{"formula": "initially bare amorphous InGaZnO₄ surface modified by 6.0 added HCl per nm²", "case": "recoil ejection of GaCl from the surface, kick along the outward normal to the group GaCl as a whole with ligands that it shared with its neighbours, which has 4 Ga-O and 1 Cl-Zn bonds to the surface and whose Ga lies 3.52 Å below the highest atom, 1.16 nm² cell at 0 K, one trajectory after a recoil of 14.28 eV, the departing fragment being the kicked atoms with any ligands that hung on them, less any that have broken away", "xc": "r2SCAN molecular dynamics", "remark": "may be off, as the trajectory didn't conserve energy well; a learned potential made the glass", "kinetic energy of the departing fragment along the normal (at 10.3 fs) [eV]": 12.96, "kinetic energy of the departing fragment along the normal (at 20.8 fs) [eV]": 10.69, "kinetic energy of the departing fragment along the normal (at 32.8 fs) [eV]": 8.12, "kinetic energy of the departing fragment along the normal (at 47.8 fs) [eV]": 5.50, "kinetic energy of the departing fragment along the normal (at 64.3 fs) [eV]": 4.08, "kinetic energy of the departing fragment along the normal (at 83.8 fs) [eV]": 3.16}